HSE06 gives the Hf–vacancy complex (Hf<sub>La</sub>–V<sub>O</sub>) in hexagonal lanthana (P-3m1) (in its lowest form at each charge) (remark: an unsure charge correction; not checked against measurements) a pressure coefficient of the transition level's height above the valence band (+3/+2) of -31 meV/GPa and a pressure coefficient of the transition level's depth below the conduction band (+3/+2) of 36 meV/GPa.